| Compound | Space group | System | observed | Functional | Remark | Result |
|---|---|---|---|---|---|---|
| CdMgZn2Te4 | #82 | - | - | GGA-PBEsol | - | θD^el 193.3 K |
| CuAu-I-type MnPd | - | -1.5% uniaxial strain along [110] | unstrained MnPd (CuAuI type, P4/mmm): ordered moment 4.4 μB (for Mn, 298 K, neutron diffraction) | SCAN | - | density of electronic states g(E) within roughly 0.4 eV on either side of the Fermi level 0.421 states/eV per atom; largest single-site spin moment (m_max) 4.175 μ_B |
| RbAgSi2 | #123 | - | - | AM05 | - | direction-averaged hole mass mh (harmonic mean) 0.619 m0; C11 11.17 GPa; C12 4.66 GPa; C13 -0.38 GPa; C33 139.3 GPa |
| FrCsPb2F6 | Fm-3m | -2.4% biaxial strain in the (111) plane | - | r²SCAN | without LO-TO splitting | top zone-centre optical mode 436 1/cm |
| BeCd3S4 | #215 | +1% biaxial strain in the (001) plane | - | MACE-MPA-0+D3(BJ) (machine-learned potential) | - | atomic volume 21.9 Å^3/atom |
| In2GeS | #122 | - | - | HSE | - | calculated electronic band gap 0.59 eV |
| Mg4Cu4AsP3 | #107 | - | - | r²SCAN | - | atomic volume 15.3 Å^3/atom |
| Mo3AlGa2Sb3 | #42 | -1.6% biaxial strain in the (100) plane | - | optB86b-vdW | - | density of electronic states g(E) within roughly 0.2 eV on either side of the Fermi level 0.135 states/eV per atom |
| Ta8Au | #139 | - | - | GGA-PBEsol | - | bulk modulus B 212 GPa |
| CaRhSi | #129 | - | - | LDA | - | atomic volume 18.6 Å^3/atom |
| Ba3NiO4 | #167 | -1.2% uniaxial strain along [11-20] | - | GGA-PBEsol | - | magnetization M 0.25 μ_B/atom |
| NbP2 | #12 | +3.6% uniaxial strain along [010] | - | r2SCAN+rVV10 | - | atomic volume 16.3 Å^3/atom |